Ta(NH)Br3/ε-TaN(10-11) (N-terminated surface) was studied in rev-vdW-DF2 (remark: some starts fell apart, so it may be short-lived), where its minimum bond length from adsorbed-species tantalum to surface nitrogen equals 2.02 Å, its shortest bond from adsorbate Ta to surface Ta equals 2.76 Å, its minimum bond length from adsorbed-species bromine to surface tantalum equals 2.80 Å, its minimum bond length from adsorbed-species nitrogen to surface tantalum equals 2.15 Å, its maximum Ta-Br bond length within the adsorbate equals 2.78 Å and its length of the Ta–N bond in the adsorbed state equals 2.09 Å.